According to r2SCAN molecular dynamics, the recoil ejection of HfS from the surface of S-substituted reconstructed clean monoclinic HfO2(001), with 2.8 S per nm² on O sites (18.43 eV recoil along the outward surface normal applied to HfS as a unit, bridging ligands included, 4 Hf-O, 1 Hf-S and 1 S-Hf surface bonds, Hf 1.16 Å beneath the topmost atom, 1.06 nm² supercell, T = 0 K, single MD trajectory, fragment taken as the kicked atoms with any ligands carried along, less any that detached) has a magnetic moment within the departing fragment's atomic spheres at 14.19 fs of 0.00 μB, a magnetic moment within the departing fragment's atomic spheres at 26.15 fs of 0.00 μB, a magnetic moment within the departing fragment's atomic spheres at 41.77 fs of 0.00 μB, a magnetic moment within the departing fragment's atomic spheres at 59.04 fs of 0.00 μB, a magnetic moment within the departing fragment's atomic spheres at 77.04 fs of 0.00 μB and a magnetic moment within the departing fragment's atomic spheres at 101.03 fs of 0.00 μB.
At the r2SCAN molecular dynamics level, the recoil ejection of Cl from the surface of H-terminated Si(111) (one H per surface Si) after addition of 3.5 HCl per nm² (kick along the outward normal to the Cl atom, which has 1 Cl-Si bond to the surface and is outermost, 1.15 nm² cell at 0 K, one trajectory after a recoil of 4.271 eV, the departing fragment being the kicked atoms with any ligands that hung on them, less any that have broken away) shows a magnetic moment within the departing fragment's atomic spheres at 293.94 fs of 0.12 μB.
At the r2SCAN molecular dynamics level, the recoil ejection of Cu from the surface of pristine Cu(111) after an uptake of 27.3 H atoms nm⁻² (kick along the outward normal to the Cu atom, which has 9 Cu-Cu and 4 Cu-H bonds to the surface and lies 0.98 Å below the highest atom, 0.66 nm² cell at 0 K, one trajectory after a recoil of 6.027 eV, the departing fragment being the kicked atoms with any ligands that hung on them, less any that have broken away) (remark: may be off, as the trajectory didn't conserve energy well) shows a magnetic moment within the departing fragment's atomic spheres at 13.58 fs of 0.00 μB, a magnetic moment within the departing fragment's atomic spheres at 24.33 fs of 0.00 μB, a magnetic moment within the departing fragment's atomic spheres at 37.48 fs of 0.00 μB, a magnetic moment within the departing fragment's atomic spheres at 50.68 fs of 0.00 μB, a magnetic moment within the departing fragment's atomic spheres at 66.08 fs of 0.00 μB and a magnetic moment within the departing fragment's atomic spheres at 83.69 fs of 0.00 μB.